Computed values

* Si-doped Σ7 (321)[-111] symmetric tilt grain boundary in fcc Ir, most stable site, one solute atom per 0.83 nm²: r2SCAN smallest Si-Ir spacing around the Si solute 2.42 angstrom, Bader charge of the Si solute 1.23 e, silicon solute atomic volume from Voronoi analysis 13.8 Å³
* Si-for-Al substitution at the Σ5 (310)[001] symmetric tilt grain boundary in IrAl of CsCl type, most stable site, one solute atom per 0.85 nm²: r2SCAN smallest Si-Ir spacing around the Si solute 2.42 angstrom, smallest Si-Al spacing around the Si solute 3.00 angstrom, Bader charge of the Si solute 1.38 e, silicon solute atomic volume from Voronoi analysis 12.9 Å³